Compound; Symmetry; Method; Hole effective mass along a [mₑ]; b-axis hole mass mh,b [mₑ]; Hole effective mass along [001] [mₑ]
CaBi2O4; Fdd2, orthorhombic; DFT (r2SCAN); 0.47; 0.56; 1.6